{"compound": "Sc2TiAuC", "space_group": "No. 123", "system": "at 4 GPa", "method": "LDA", "N(E) within ~0.2 eV of EF [states/eV per atom]": 0.877}
{"compound": "KRhF6", "space_group": "R-3", "system": "at 20 GPa", "method": "r2SCAN", "N(E) within ~0.2 eV of EF [states/eV per atom]": 0.540, "spin polarisation near the Fermi level [%]": -100, "highest spin magnetic moment among all atomic sites [μ_B]": 1.044}
{"compound": "W7Ge", "space_group": "No. 200", "system": "on the lattice of V7Ge", "method": "HSE06", "N(E) within ~0.2 eV of EF [states/eV per atom]": 0.408}
{"compound": "InGa2Sn", "space_group": "No. 225", "method": "HSE06", "remark": "doubtful", "N(E) within ~0.2 eV of EF [states/eV per atom]": 0.603}
{"compound": "La2InCu", "space_group": "No. 225", "method": "LDA", "N(E) within ~0.2 eV of EF [states/eV per atom]": 1.132, "average vF [10⁵ m/s]": 2.573}
{"compound": "Eu4SeTe3", "space_group": "R-3m", "method": "r2SCAN+SOC", "remark": "doubtful: the average over energy may be far from the value at the Fermi level itself, and can even change the other way", "N(E) within ~0.2 eV of EF [states/eV per atom]": 1.474}
{"compound": "BaNiRhGe2", "space_group": "No. 119", "method": "r2SCAN", "N(E) within ~0.2 eV of EF [states/eV per atom]": 0.602, "unscreened plasma energy averaged over polarisation directions [eV]": 3.419, "intraband plasma energy for polarisation parallel to the basal plane [eV]": 3.911, "ωp ∥ c [eV]": 2.113, "ρ0λ averaged over transport directions [10⁻¹⁶ Ω m²]": 16.78, "ρ0λ within the basal plane [10⁻¹⁶ Ω m²]": 12.91}
{"compound": "PtCuPTe2", "space_group": "No. 36", "method": "WC", "N(E) within ~0.2 eV of EF [states/eV per atom]": 0.246}